DFT results

[DFT-r2SCAN] Sc2As2Se3Te3 [Pm], at 4 GPa: lattice parameter a = 6.810 Å, b = 3.890 Å, unit-cell parameter c = 9.591 Å, density ρ = 5.859 g cm⁻³, average distance from each atom to its closest neighbor = 2.659 Å, ⟨d⟩ from the As site to its 6 NNs = 2.814 Å
[DFT-r2SCAN] CuPtO3 [Cmmm, no. 65]: lattice parameter a = 7.000 Å, b = 9.894 Å, unit-cell parameter c = 3.136 Å, density ρ = 9.378 g cm⁻³, average distance from each atom to its closest neighbor = 1.960 Å
[DFT-r2SCAN] Tl2AsBi [I-42d, no. 122]: lattice parameter a = 6.607 Å, unit-cell parameter c = 13.06 Å, density ρ = 8.071 g cm⁻³, average distance from each atom to its closest neighbor = 2.795 Å
[DFT-PBEsol] Pt5Ni2 [I4/mmm], +1% uniaxial strain along [110]: lattice parameter a = 2.749 Å, unit-cell parameter c = 25.53 Å, density ρ = 18.82 g cm⁻³, average distance from each atom to its closest neighbor = 2.597 Å, shortest Pt–X distance (X in the first shell) = 2.570 Å, d_max from Pt to its first coordination shell = 3.111 Å
[DFT-PBEsol] GdSF [P4/nmm, no. 129]: lattice parameter a = 3.790 Å, unit-cell parameter c = 6.810 Å, density ρ = 7.073 g cm⁻³, average distance from each atom to its closest neighbor = 2.575 Å [experiment: a = 3.83, c = 6.85 Å (PbFCl type, X-ray powder diffraction), density = 6.85 g/cm³ (tetragonal PbFCl type, X-ray density)]
[DFT-r2SCAN] ScHf2VC4 [P2/m]: lattice parameter a = 5.491 Å, b = 3.201 Å, unit-cell parameter c = 5.548 Å, density ρ = 9.028 g cm⁻³, average distance from each atom to its closest neighbor = 2.219 Å, conventional-cell β = 109.2 °
[HSE06+D3] C3H5N9 [P-1], at 1.5 GPa: lattice parameter a = 4.825 Å, b = 5.784 Å, unit-cell parameter c = 11.60 Å, density ρ = 1.809 g cm⁻³, average distance from each atom to its closest neighbor = 1.186 Å, shortest H–X distance (X in the first shell) = 1.016 Å
[DFT-r2SCAN] Ir6ZnAl5 [Cmmm, no. 65]: lattice parameter a = 4.233 Å, b = 12.71 Å, unit-cell parameter c = 5.990 Å, density ρ = 13.96 g cm⁻³, average distance from each atom to its closest neighbor = 2.579 Å